compound & space group & system & theory & remark & result \\
\hline
rhombohedral ordered Zr0.5Ti0.5F3(01-12) surface & R-3m, No. 166 & top layer F, then ZrTiF4 & r2SCAN+U & - & specific surface energy 0.40 J m-2 \\
hexagonal Zr2Co12P7 & P-6, No. 174 & - & r2SCAN & - & net magnetic moment μ 0.35 μ_B/atom \\
VOCl & Pmmn & (001) surface, ending in Cl over V, from the bulk band edges & r2SCAN+U+rVV10 & - & IP 6.65 eV \\
LaRh3B & Pm-3m & (110) surface, ending in 2 Rh over LaRhB & r2SCAN & - & vacuum work function 3.96 eV \\
monoclinic Sr3ScSb3(001) surface & P21/c, No. 14 & top layer Sr, then Sb, from the bulk band edges & HSE06 & - & E_vac − E_CBM 1.86 eV \\
rhombohedral MoS2 & - & Re at the Mo position & r2SCAN+rVV10 with HSE06 band edges & - & number of unpaired electrons in the +1 charge state 0.00; number of unpaired electrons in the 0 charge state 1 \\
breyite (CaSiO3) & P-1 & O vacancy, site 2i at 0.41 0.38 0.41 & r2SCAN with HSE06 band edges & further charges may be stable & zero-phonon line for hole capture in charge state +1 3.32 eV; lattice relaxation energy for hole capture by the +1 charge state 3.02 eV \\
fergusonite YNbO4(11-1) surface & - & top layer O, then Y, from the bulk band edges & HSE06 & - & E_vac − E_CBM 1.41 eV \\